At the r2SCAN+D3(BJ) level, tetragonal NaGaO2 (I-42d) shows a theoretical minimum direct energy gap of 3.580 eV.
According to mTASK, Mg3ZnO4 (C2/m) (-1.6% biaxial strain in the (010) plane) has a theoretical minimum direct energy gap of 5.974 eV.
According to r2SCAN+D3(BJ), hexagonal TiHfS4 (P-6m2) (remark: doubtful: the gap is so narrow that the bands may be crossed or inverted) has a theoretical minimum direct energy gap of 0.933 eV.
According to HSE06, rhombohedral Ba2SrH3O3Br3 (R3) (-1% [11-20] uniaxial strain) has a theoretical minimum direct energy gap of 5.528 eV.
According to HSE06, monoclinic Sr2ZrTiO6 (C2/m) (-0.8% (001) biaxial strain) has a theoretical minimum direct energy gap of 4.259 eV.
According to HSE06, Zn4S2SeTe (Amm2) has a theoretical minimum direct energy gap of 1.754 eV.
According to HSE06, tetragonal TiSnO4 (I41md) has a theoretical minimum direct energy gap of 3.434 eV.
At the LDA level, PtZr2S3Se3 (P3m1) shows a theoretical minimum direct energy gap of 0.894 eV.
According to LDA, monoclinic LaGaSe2 (P21) ((001) plane strained biaxially by +3%, remaining dimensions unchanged) has a theoretical minimum direct energy gap of 0.741 eV.
According to HSEsol, trigonal Al2NP (P3m1) (+0.8% (11-20) biaxial strain) has a theoretical minimum direct energy gap of 0.171 eV, a strain energy of 1.936 meV per atom and a mean biaxial stress (tension positive) of 2.578 GPa.
According to LDA+U, monoclinic NaLi2Ta3O6 (Cm) has a theoretical minimum direct energy gap of 1.933 eV.
At the TASK level, orthorhombic ScYN2 (Pmmn) (at the lattice parameters of ScInN2) shows a theoretical minimum direct energy gap of 0.702 eV.
At the HSE06 level, rhombohedral Cd3Zn2S4Se (R3m) shows a theoretical minimum direct energy gap of 1.733 eV.
In the lab, unstrained ZnSnP2 (I-42d) shows a band gap of 1.45 eV (298 K). According to MVS, chalcopyrite ZnSnP2 (+1.6% strain along [001], no Poisson relaxation) has a theoretical minimum direct energy gap of 1.995 eV.
According to HSE06, tetragonal AgCdAsS4 (I-4) (at the lattice parameters of AgZnAsS4) has a theoretical minimum direct energy gap of 2.680 eV.
At the GW (G0W0@r2SCAN) level, tetragonal Rb2AlH5 (P4/mmm) shows a theoretical minimum direct energy gap of 5.100 eV.
According to HSEsol, tetragonal CsZn4P3 (P4/mmm) has a theoretical minimum direct energy gap of 0.803 eV.
According to r2SCAN, monoclinic Rb2ThAu2Se4 (C2/m) has a theoretical minimum direct energy gap of 1.244 eV.
According to mBEEF, monoclinic YGaSe2 (Pm) has a theoretical minimum direct energy gap of 0.753 eV.
According to DD-r2SCANH, HgZnSTe (I212121) (+0.75% uniaxial strain along [001]) has a theoretical minimum direct energy gap of 1.237 eV.
When K0.5Bi0.5TiO3 (alloy, P4mm) is measured, the optical gap is 3.01 eV (ceramic, direct, UV-visible). According to LDA, tetragonal KBiTi2O6 (P4mm) has a theoretical minimum direct energy gap of 2.365 eV.
At the GW (G0W0@r2SCAN) level, Al5P2AsBi2 (I-4m2) shows a theoretical minimum direct energy gap of 1.082 eV.
At the HSE06+D3 level, monoclinic Al2Te2BrI (Cm) shows a theoretical minimum direct energy gap of 2.708 eV.
According to PBEsol0, α-Ge3N4 has a theoretical minimum direct energy gap of 4.574 eV.
At the HISS level, triclinic OsSi4P4 (P1) (-1.5% [010] uniaxial strain) shows a theoretical minimum direct energy gap of 2.914 eV.
At the HSE06 level, orthorhombic MgCd2S2Se (Imm2) shows a theoretical minimum direct energy gap of 2.442 eV.
At the LDA level, orthorhombic BiSbO3 (Pna21) (+3% strain along [100], no Poisson relaxation) shows a theoretical minimum direct energy gap of 2.234 eV.
At the r2SCANh level, orthorhombic Ag2GeTe3 (Cmc21) shows a theoretical minimum direct energy gap of 0.742 eV.
At the DD-r2SCANH level, tetragonal AlAsO4 (I-4) shows a theoretical minimum direct energy gap of 9.394 eV.
At the WC level, cubic Ba2AuBi (Fm-3m) (at the lattice parameters of Ba2AuSb) shows a theoretical minimum direct energy gap of 0.739 eV.
According to vdW-DF-cx, LaHfSbO6 (P312) has a theoretical minimum direct energy gap of 2.989 eV.
At the HSE06 level, orthorhombic Ba2SiO4 (Fddd) shows a theoretical minimum direct energy gap of 5.776 eV.